Calculated properties

At the transition-state theory on optB88-vdW//r²SCAN+rVV10 level, the reaction Ru(tmm)(CO)3 → C7H5O3Ru* + H* (by C-H scission; Ru(tmm)(CO)3 = tricarbonyl(trimethylenemethane)ruthenium) at a full inhibitor layer of pyridine (bound by pyridine → C5H4N* + ½ H2; 4.2 per nm²) on bare Pt(111) (1.67 nm² cell, gas at 10 Pa) (remark: not checked against measurements; the inhibitors move aside, over an unknown barrier; with estimated vibrations) shows an Arrhenius E$_{a}$ of the reaction from the adsorbed state at 250 °C of 1.96 eV, a log10 of the rate constant from the adsorbed state in s⁻¹ at 250 °C of -7.1, a log10(k$_{rev}$/s⁻¹) at 250 °C of 6.4 and a decadic logarithm of the reaction probability per incident molecule at 250 °C of -19.7. According to HSE06-D3(BJ)//r²SCAN+rVV10, the reaction N-H* + Ru(EtCp)2 → N-Ru(EtCp)* + EtCpH (Ru(EtCp)2 = bis(ethylcyclopentadienyl)ruthenium) at a full inhibitor layer of octylphosphonic acid (bound by OctPO3H2 + NH2* → PC8H18O3* + NH3; 4.3 per nm²), less one molecule per cell, on a-Si$_{3}$N$_{4}$ with 4.3 NH$_{2}$/nm² and 4.3 NH/nm² (1.16 nm² of surface per supercell) (remark: not checked against measurements; from a constrained structure, not a true saddle; its edge-sharing tetrahedra may be unusually reactive; one patch of a glass that a learned potential made; the reference layer relaxed to a lower form; the slab has a lower form) has an apparent activation energy relative to the separated reactants of 6.65 eV, an activation barrier from the adsorbed state of 7.26 eV and a shift of the transition-state energy by the inhibitor, inhibited less uninhibited surface, each at its best site of 4.97 eV. At the transition-state theory on r²SCAN+rVV10 level, the reaction Ge-H* + Ru(tmm)(CO)3 → Ge-Ru(CO)3(tmm·H)* (Ru(tmm)(CO)3 = tricarbonyl(trimethylenemethane)ruthenium) at a full inhibitor layer of (dimethylamino)trimethylsilane (bound by SiMe3(NMe2) + H* → SiC3H9* + C2H7N; 3.3 per nm²) on Si0.5Ge0.5(100), with OH on each dimer's Si and H on its Ge, on alternate sides of the row (1.22 nm² cell, gas at 10 Pa) (remark: not checked against measurements; a structure isn't fully relaxed; from a constrained structure, not a true saddle; one random arrangement of the alloy; with estimated vibrations) shows an Arrhenius E$_{a}$ of the reaction from the adsorbed state at 250 °C of 4.61 eV, a lg(A/s⁻¹) for the forward reaction of the adsorbed reactant, T = 250 °C of 12.8, a log10 of the rate constant from the adsorbed state in s⁻¹ at 250 °C of -31.5 and a decadic logarithm of the reaction probability per incident molecule at 250 °C of -45.6. According to r²SCAN+rVV10, the reaction TiBr4 → TiBr3* + Br* at a full inhibitor layer of aniline (bound by aniline → C6H6N* + ½ H2; 4.5 per nm²), less one molecule per cell, on bare TiN(100) (1.78 nm² cell) (remark: not checked against measurements; from a constrained structure, not a true saddle; the top may be a constrained point on the way into the layer) has an apparent activation energy relative to the separated reactants of -0.20 eV and a shift of the transition-state energy by the inhibitor, inhibited less uninhibited surface, each at its best site of 3.17 eV. According to optB88-vdW//r²SCAN+rVV10, the reaction [C4H9S]* + ZrCp(NMe2)3 → NMe2* + [C4H9S]Zr(C5H5)(NMe2)2 (ZrCp(NMe2)3 = (cyclopentadienyl)tris(dimethylamido)zirconium) at a full inhibitor layer of butanethiol (bound by BuSH → C4H9S* + ½ H2; 6.1 per nm²), less one molecule per cell, on W (110), bare (1.48 nm² of surface per supercell) (remark: not checked against measurements; from a constrained structure, not a true saddle; the reference layer relaxed to a lower form) has an apparent activation energy relative to the separated reactants of 5.94 eV and an activation barrier from the adsorbed state of 6.78 eV. At the transition-state theory on ωB97M-V//r²SCAN+rVV10 level, the reaction Ru(dmbd)(CO)3 → Ru(dmbd)(CO)2* + CO (Ru(dmbd)(CO)3 = tricarbonyl(2,3-dimethylbutadiene)ruthenium) on amorphous Al$_{2}$O$_{3}$ with 7.2 × 10¹⁴ F atoms/cm² (surface cell area 1.11 nm², p = 10 Pa) (remark: not checked against measurements; one patch of a glass that a learned potential made; the slab has a lower form) shows an activation energy from the local Arrhenius slope for gaseous product desorption at 250 °C of 0.10 eV and a base-10 logarithm of the product desorption rate constant in s⁻¹ at 250 °C of 13.0. At the transition-state theory on optB88-vdW//r²SCAN+rVV10 (no better than guessing on published processes) level, the initial uptake of (2,4-dimethylpentadienyl)(ethylcyclopentadienyl)ruthenium with no inhibitor on clean Pt(111) surface versus an a-SiO$_{2}$ surface with 4.1 OH groups per nm² (at 10 Pa precursor) (remark: r2SCAN+rVV10 missed its lab check on sticking probabilities; first steps on ideal surfaces, not a film's selectivity; one patch of a glass that a learned potential made; the limits are for a further step that takes 1 s or no time; the slab has a lower form; this approach missed its lab check on selectivity; uptake on Pt(111) may be too high; uptake on SiO2 is rough) shows a lower bound on log10(r$_{uptake}$ on Pt(111) / r$_{uptake}$ on SiO$_{2}$) at 150 °C of 0.0 and an upper estimate of log10 of the uptake rate on Pt(111) relative to SiO$_{2}$ at 150 °C of 4.3. At the rev-vdW-DF2//r²SCAN+rVV10 level, the reaction Ru(EtCp)2 → C14H17Ru* + H* (by C-H scission; Ru(EtCp)2 = bis(ethylcyclopentadienyl)ruthenium) at a full inhibitor layer of 1,2-ethanedithiol (bound by ethanedithiol → C2H5S2* + ½ H2; 6.1 per nm²) on Cu (111), bare (1.48 nm² of surface per supercell) (remark: not checked against measurements; a surface atom is drawn up, over an unknown barrier; from a constrained structure, not a true saddle) shows an apparent activation energy relative to the separated reactants of 2.20 eV, an activation barrier from the adsorbed state of 2.84 eV and a shift of the transition-state energy by the inhibitor, inhibited less uninhibited surface, each at its best site of 1.86 eV. At the optB88-vdW//r²SCAN+rVV10 level, the reaction Ru(tmm)(CO)3 → Ru(tmm)(CO)2* + CO (Ru(tmm)(CO)3 = tricarbonyl(trimethylenemethane)ruthenium) on H-passivated Ge(100)-2×1 with each dimer atom bonded to one H (1.28 nm² of surface per supercell) (remark: not checked against measurements) shows an E(adsorbed products) − E(separated reactants) of 0.25 eV, an energy of the separated products relative to the separated reactants of 0.39 eV and a product desorption energy of 0.14 eV. At the transition-state theory on optB88-vdW//r²SCAN+rVV10 level, the reaction HfCl4 → HfCl3* + Cl* at a full inhibitor layer of acetone (bound by acetone → C3H5O* + ½ H2; 4.4 per nm²) on Ru (0001), bare (surface cell area 1.57 nm², p = 10 Pa) (remark: not checked against measurements; from a constrained structure, not a true saddle; the inhibitors move aside, over an unknown barrier; the product can fall back, so it assumes a further step that takes 1 s; the top may be a constrained point on the way into the layer; with estimated vibrations) shows a log10 of the site-normalised net rate (s⁻¹) at 150 °C, parallel reactions not considered of 0.8, a log10 of the site-normalised net rate (s⁻¹) at 250 °C, parallel reactions not considered of -1.9 and a log10 of the site-normalised net rate (s⁻¹) at 350 °C, parallel reactions not considered of -3.7. According to transition-state theory on HSE06-D3(BJ)//r²SCAN+rVV10, the reaction Ru(dmpd)* + H2 → RuH* + Hdmpd on amorphous TiO$_{2}$ with an OH density of 4.1 nm⁻² and an adsorbed O-Ru(dmpd)* left by O-H* + Ru(dmpd)2 with loss of Hdmpd (surface cell area 1.46 nm², p = 10 Pa) (remark: not checked against measurements; one patch of a glass that a learned potential made; the precursor's own reaction is doubtful; with estimated vibrations) has a log10 of the rate constant from the adsorbed state in s⁻¹ at 250 °C of 9.6. At the transition-state theory on HSE06-D3(BJ)//r²SCAN+rVV10 level, the reaction O-H* + Hf(NMe2)4 → O-Hf(NMe2)3* + HNMe2 (Hf(NMe2)4 = tetrakis(dimethylamido)hafnium) at a full inhibitor layer of dichlorodimethylsilane (bound by SiMe2Cl2 + H* → SiC2H6Cl* + HCl; 3.3 per nm²) on amorphous HfO$_{2}$ with 6.7×10¹⁴ OH/cm² (surface cell area 1.19 nm², p = 10 Pa) (remark: not checked against measurements; one patch of a glass that a learned potential made; with estimated vibrations) shows a log10 of the rate constant from the adsorbed state in s⁻¹ at 250 °C of -14.8. At the r²SCAN+rVV10 level, the reaction Ta(NMe2)5 → Ta(NMe2)4* + NMe2* (Ta(NMe2)5 = pentakis(dimethylamido)tantalum) on bare cubic TaN(100), distorted (1.54 nm² cell) (remark: not checked against measurements; a structure isn't fully relaxed; the ideal slab's distortion is peculiar to this cell) shows an E(adsorbed products) − E(separated reactants) of -5.32 eV. At the transition-state theory on r²SCAN+rVV10 level, the reaction Hf(NMe2)4 → Hf(NMe2)3* + NMe2* (Hf(NMe2)4 = tetrakis(dimethylamido)hafnium) at a full inhibitor layer of ethanol (bound by EtOH → C2H5O* + H*; 5.1 per nm²) on clean C54-TiSi$_{2}$(001) surface (surface cell area 1.57 nm², p = 10 Pa) (remark: not checked against measurements; from a constrained structure, not a true saddle; the inhibitors move aside, over an unknown barrier; the slab has a lower form; with estimated vibrations) shows a lg(A/s⁻¹) for the forward reaction of the adsorbed reactant, T = 250 °C of 8.1 and a log10 of the rate constant from the adsorbed state in s⁻¹ at 250 °C of -16.6. At the optB88-vdW//r²SCAN+rVV10 level, the reaction MoCl5 → MoCl4* + Cl* at a full inhibitor layer of octylphosphonic acid (bound by OctPO3H2 → PC8H18O3* + ½ H2; 5.9 per nm²), less one molecule per cell, on Mo (110), bare (1.54 nm² of surface per supercell) (remark: not checked against measurements; a product has no bond to the surface, and might desorb; the reference layer relaxed to a lower form) shows an E(adsorbed products) − E(separated reactants) of -1.58 eV. According to transition-state theory on ωB97M-V//r²SCAN+rVV10, the reaction O-H* + Y(MeCp)3 → O-Y(MeCp)2* + MeCpH (Y(MeCp)3 = tris(methylcyclopentadienyl)yttrium) on amorphous SiO$_{2}$ with 4.1×10¹⁴ OH/cm² (surface cell area 1.45 nm², p = 10 Pa) (remark: r2SCAN+rVV10 missed its lab check on sticking probabilities; one patch of a glass that a learned potential made; the slab has a lower form) has a log10 of the site-normalised net rate (s⁻¹) at 150 °C, parallel reactions not considered of 4.1, a log10 of the site-normalised net rate (s⁻¹) at 250 °C, parallel reactions not considered of 4.0, a log10 of the site-normalised net rate (s⁻¹) at 350 °C, parallel reactions not considered of 3.3 and a log10 of the site-normalised net rate (s⁻¹) at 450 °C, parallel reactions not considered of 2.6. At the transition-state theory on rev-vdW-DF2//r²SCAN+rVV10 level, the reaction [C2H3O2]* + CoCp2 → C5H5* + [C2H3O2]Co(C5H5)* (CoCp2 = bis(cyclopentadienyl)cobalt) at a full inhibitor layer of acetic acid (bound by AcOH → C2H3O2* + ½ H2; 6.8 per nm²), less one molecule per cell, on bare Co(0001) (1.47 nm² cell, gas at 10 Pa) (remark: not checked against measurements; an unconfirmed saddle; its electronic state is in doubt; the product can fall back, so it assumes a further step that takes 1 s; with estimated vibrations) shows a log10 of the site-normalised net rate (s⁻¹) at 150 °C, parallel reactions not considered of -18.0, a log10 of the site-normalised net rate (s⁻¹) at 250 °C, parallel reactions not considered of -17.1 and a log10 of the site-normalised net rate (s⁻¹) at 350 °C, parallel reactions not considered of -16.4. At the RPBE//r²SCAN+rVV10 level, the reaction C4H9S* → C4H9* + S* at a full inhibitor layer of butanethiol (bound by BuSH + OH* → C4H9S* + H2O; 3.8 per nm²) on model Ru native oxide: disordered RuO$_{2}$ overlayer on Ru(0001), 3.8 OH per nm² (1.57 nm² of surface per supercell) (remark: r2SCAN+rVV10 missed its lab check on layers' densities and losses; its electronic state is in doubt; one patch of a glass that a learned potential made) shows an E$_{a}$ of 1.41 eV. At the transition-state theory on ωB97M-V//r²SCAN+rVV10 level, the reaction Si-H* + HfCl4 → Si-HfCl3* + HCl on H/Si(110) (1 H on each first-layer Si) (surface cell area 1.25 nm², p = 10 Pa) (remark: r2SCAN+rVV10 missed its lab check on sticking probabilities; with estimated vibrations) shows a log10 of the site-normalised net rate (s⁻¹) at 150 °C, parallel reactions not considered of -22.1, a log10 of the site-normalised net rate (s⁻¹) at 250 °C, parallel reactions not considered of -18.0, a log10 of the site-normalised net rate (s⁻¹) at 350 °C, parallel reactions not considered of -15.1 and a log10 of the site-normalised net rate (s⁻¹) at 450 °C, parallel reactions not considered of -13.0. At the transition-state theory on rev-vdW-DF2//r²SCAN+rVV10 level, the reaction O-H* + Ru(tmm)(CO)3 → O-Ru(CO)3(tmm·H)* (Ru(tmm)(CO)3 = tricarbonyl(trimethylenemethane)ruthenium) at a full inhibitor layer of 3-hexyne (bound by hexyne + H* → C6H11*; 2.7 per nm²), less one molecule per cell, on OH-terminated a-WO$_{3}$ (4.1 OH/nm²) as a model for tungsten native oxide (surface cell area 1.46 nm², p = 10 Pa) (remark: not checked against measurements; one patch of a glass that a learned potential made; the product can fall back, so it assumes a further step that takes 1 s; with estimated vibrations) shows a log10 of the site-normalised net rate (s⁻¹) at 150 °C, parallel reactions not considered of -16.4, a log10 of the site-normalised net rate (s⁻¹) at 250 °C, parallel reactions not considered of -15.9 and a log10 of the site-normalised net rate (s⁻¹) at 350 °C, parallel reactions not considered of -15.6. At the transition-state theory on HSE06-D3(BJ)//r²SCAN+rVV10 level, the reaction MoOF3* + H2 → MoHOF2* + HF on O-MoOF$_{3}$*-bearing amorphous MoO$_{3}$ surface (4.1 OH per nm², representing native MoOx) formed by O-H* + MoOF$_{4}$ → O-MoOF$_{3}$* + HF (surface cell area 1.46 nm², p = 10 Pa) (remark: not checked against measurements; from a constrained structure, not a true saddle; one patch of a glass that a learned potential made; the precursor's own reaction is doubtful; with estimated vibrations) shows a log10 of the site-normalised net rate (s⁻¹) at 150 °C, parallel reactions not considered of -14.1, a log10 of the site-normalised net rate (s⁻¹) at 250 °C, parallel reactions not considered of -10.7, a log10 of the site-normalised net rate (s⁻¹) at 350 °C, parallel reactions not considered of -8.3 and a log10 of the site-normalised net rate (s⁻¹) at 450 °C, parallel reactions not considered of -6.6. At the transition-state theory on r²SCAN+rVV10 level, the reaction Si-H* + RuO4 → Si-(RuO4·H)* on H-passivated 4H-SiC(0001) with one H atom per top-layer Si (surface cell area 0.98 nm², p = 10 Pa) (remark: this method missed its lab check on sticking probabilities; on the hexagonally stacked one of this polytype's two terraces; with estimated vibrations) shows an Arrhenius E$_{a}$ of the reaction from the adsorbed state at 250 °C of 0.44 eV, a lg(A/s⁻¹) for the forward reaction of the adsorbed reactant, T = 250 °C of 12.0, a log10 of the rate constant from the adsorbed state in s⁻¹ at 250 °C of 7.8, a log10(k$_{rev}$/s⁻¹) at 250 °C of -16.1 and a decadic logarithm of the reaction probability per incident molecule at 250 °C of -5.4.